Calculated properties

Sr2ScWS3O3 (Cm) by PET-OMAD-S (machine-learned potential) (remark: without LO-TO splitting) → top zone-centre optical mode 725 1/cm
CdAlSbSe (R3m) by r2SCAN → formation energy -0.5 eV per atom
Mg2Cd2HgSe5 (Imm2) by r2SCAN → ε(0) 10
SbSO (I4/mmm), uniaxial strain ε = -1% along [110] by PBEsol → D(E) averaged from about 0.2 eV below to about 0.2 eV above E_F 0.094 states/eV per atom, elastic strain energy 1.013 meV per atom, uniaxial stress (tension positive) -1.974 GPa